Calculated properties

thermal ALD of CoAl onto the (110) surface of CoAl, Al/Co-terminated, from cobaltocene, Al(CH3)2Cl and H2 in sequence, doses: 10 Pa for 2 s then 100 Pa for 10 s then 100 Pa for 10 s, with 5 s purges by a mean-field microkinetic model on RPBE//rev-vdW-DF2 (worse than guessing on published processes) (remark: this model missed its lab check; the model has no sink for the precursor's carbon, so any that stays limits growth; no growth of CoAl, with solid C favoured; that may be false, as this functional puts deposition too far uphill) -> net Al growth per cycle (400 °C) 0.014 atoms/nm², net Co growth per cycle (400 °C) 0.012 atoms/nm²
Ru diffusion along the coincidence interface of Cu(111) with Ti-terminated TiN(111), matched at 4:3 surface cells, rotated by 30°, TiN strained by -2.4% and -2.4% by RPBE (remark: the same calculation in r2SCAN missed its lab check; an idealized interface; may depend on the cell's width) -> energy of the Ru interstitial or interstitialcy above the most stable state of Ru there 2.55 eV
amorphous InGaZnO4 slab bearing 6.9 OH per square nanometer of surface, band of the Al-O stretch of O bonded to Al, Ga and In (mixed with the In-O stretch of O bonded to Al, Ga and In; one mode per cell) at the reacting site after the step O-AlMe(OiPr)* + H2O → O-Al(OH)(OiPr)* + CH4 (earlier: AlMe2(OiPr) monomer binds at O-H and loses Me as CH4), 1.2 nm² surface cell by r2SCAN+rVV10 (remark: not checked against measurements; one small patch, and a learned potential made the glass; the product may have lower forms) -> infrared intensity (per cell, field normal to the surface) 17 km/mol
a-GaZnO (Ga:Zn = 2:1), Ga atom (bonded to 4 O; 3.34 Å from the defect) at an O vacancy holding one H (charge -1; as H on metal; the missing O was bonded to 2 Ga and 2 Zn; nearest metals Ga at 1.8 Å, Zn at 2.1 Å, Zn at 2.1 Å, Ga at 2.4 Å and Ga at 3.3 Å) by LAK on r2SCAN geometries (remark: such values missed their lab check; a learned potential made the glass; metals trap two of the electrons; includes a lasting rearrangement of the glass) -> quadrupole coupling C_Q of ⁷¹Ga 22.0 MHz